DFT results

Zr₂FeZn₃ (R-3m, no. 166)
functional: r²SCAN
site moments (Zr): -0.64 μB
site moments (Fe): 2.80 μB